| Crystal | Case | Method | Remark | Result |
|---|---|---|---|---|
| nickel cluster (n = 4) on a bare monoclinic-phase HfO2(-111) substrate | lowest form found, unreacted with the surface | r2SCAN+rVV10 | this method missed its lab check; rests on an intact structure that is metastable against reacting with the surface | binding energy per atom relative to isolated adatoms (positive = bound) 1.01 eV; single-atom removal energy, referenced to an isolated adatom on the surface 1.38 eV |
| Ir ad-cluster of 2 atoms on Si(110) with full H termination, one H to each top Si atom | lowest form found, including any reaction with the surface | HSE06+D3(BJ)//r2SCAN+rVV10 | the same calculation in r2SCAN+rVV10 missed its lab check; it reacts with the surface, and a lower structure may well be missing | binding energy per atom relative to isolated adatoms (positive = bound) 0.90 eV; average energy per atom needed to remove all atoms of the cluster from the surface to vacuum as free atoms 6.03 eV |
| Ru_4/ZnO(10-10) (wurtzite, bare surface) | lowest form found, unreacted with the surface | PBEsol | the same calculation in r2SCAN+rVV10 missed its lab check; rests on an intact structure that is metastable against reacting with the surface; its magnetic state differs between methods | binding energy per atom relative to isolated adatoms (positive = bound) 2.36 eV; single-atom removal energy, referenced to an isolated adatom on the surface 3.49 eV; reaction energy for dissociation into adsorbed fragments of 2 and 2 atoms 2.92 eV |
| adsorbed Al cluster of size n = 5 on Ru(0001) | lowest form found, unreacted with the surface | r2SCAN+rVV10 | this method missed its lab check | binding energy per atom relative to isolated adatoms (positive = bound) 0.20 eV; per-atom energy with the bulk metal as zero -0.96 eV; average energy per atom needed to remove all atoms of the cluster from the surface to vacuum as free atoms 4.70 eV; reaction energy for dissociation into adsorbed fragments of 3 and 2 atoms 0.54 eV |
| Sn_4 on clean Ta-terminated θ-TaN(0001) | lowest form found, unreacted with the surface | PBEsol | the same calculation in r2SCAN+rVV10 missed its lab check; a larger cell may hold a lower, longer shape | binding energy per atom relative to isolated adatoms (positive = bound) 0.23 eV; reaction energy for dissociation into adsorbed fragments of 2 and 2 atoms 0.17 eV |
| Ir2 supported on trimethylsilylated α-cristobalite SiO2(101) with OSiMe3 and OH surface densities of 2.4 and 2.4 nm⁻², respectively | lowest form found, unreacted with the surface | HSE06+D3(BJ)//r2SCAN+rVV10 | the same calculation in r2SCAN+rVV10 missed its lab check; may include a change of the surface itself; an atom lies within the surface; rests on an intact structure that is metastable against reacting with the surface | binding energy per atom relative to isolated adatoms (positive = bound) 0.85 eV; single-atom removal energy, referenced to an isolated adatom on the surface 1.70 eV; average energy per atom needed to remove all atoms of the cluster from the surface to vacuum as free atoms 2.51 eV |
| Mo6 cluster on freestanding monolayer MoS2 with one in 16 top S atoms missing | lowest form found, unreacted with the surface | PBEsol | the same calculation in r2SCAN+rVV10 missed its lab check; each separated part has a vacancy of its own | binding energy per atom relative to isolated adatoms (positive = bound) 0.54 eV; single-atom removal energy, referenced to an isolated adatom on the surface 0.61 eV |
| adsorbed Ru cluster of size n = 6 on Cu(111) | lowest form found, unreacted with the surface | r2SCAN+rVV10 | this method missed its lab check | binding energy per atom relative to isolated adatoms (positive = bound) 1.42 eV; single-atom removal energy, referenced to an isolated adatom on the surface 2.06 eV; per-atom energy with the bulk metal as zero 1.79 eV; average energy per atom needed to remove all atoms of the cluster from the surface to vacuum as free atoms 4.88 eV; reaction energy for dissociation into adsorbed fragments of 4 and 2 atoms 1.92 eV; reaction energy for dissociation into adsorbed fragments of 3 and 3 atoms 2.17 eV |